hydroxylated m-HfO₂(1̄11) with 2.3 terminal OH, 2.3 bridging OH and 2.3 H₂O per nm², O atom (bonded to H and C, and to Hf of the surface) of intact adsorbed EtOH, adsorbed at a surface density of 0.76 × 10¹⁴ per cm² by r2SCAN ΔSCF on r2SCAN+rVV10 geometries (remark: its lab check passed, but had no case like this) => BE(O 1s) relative to E_vac of the surface prior to adsorption (single-line experimental calibration) 538.39 eV, O 1s CLS relative to the substrate component 3.65 eV, initial-state contribution to the O 1s core-level shift relative to the substrate peak 2.25 eV, final-state (screening) contribution to the O 1s binding energy shift from the substrate line 1.40 eV
hydroxylated α-cristobalite SiO₂(101) (single silanols, 4.9 OH/nm²), surface O atom (bonded to H and Si, and to V of the adsorbate; donating an H bond to O; 0.1 Å below the adsorbate-free surface's top heavy atom) beside the adsorbed product of the step O-H* + VCl4 → O-VCl3* + HCl, adsorbed at a surface density of 0.61 × 10¹⁴ per cm² by PBEsol ΔSCF on r2SCAN+rVV10 geometries (remark: its lab check passed, but had no case like this; the product may have lower forms) => BE(O 1s) relative to E_vac of the surface prior to adsorption (single-line experimental calibration) 538.89 eV, O 1s CLS relative to the substrate component 0.95 eV